DD-PBE0 on HSE06 geometries predicts that C on B's site next to a vacancy of N in h-BN (P63/mmc) (at the measured lattice, charge +1, spin 1/2, about C2v symmetry, nucleus: N with 3 B at 1.42 to 1.45 Å, 4.03 Å from the atom with the most spin, mean of 2 alike) has an isotropic hyperfine parameter A_iso of ¹⁴N of 10.6 MHz, a ¹⁴N anisotropic hyperfine constant b (A∥ = a + 2b) of 1.51 MHz, a ¹⁴N nuclear quadrupole coupling constant of -0.36 MHz and a Voronoi atomic spin population ρ of 0.020 electrons.